formula  space group  functional  formation energy [eV per atom]
Hf-Zr-Pd compound HfZr$_3$Pd$_8$  Immm  PET-OMAD-S (machine-learned potential)  -0.78
AlB$_3$N$_3$As  R3m  PBEsol  -0.52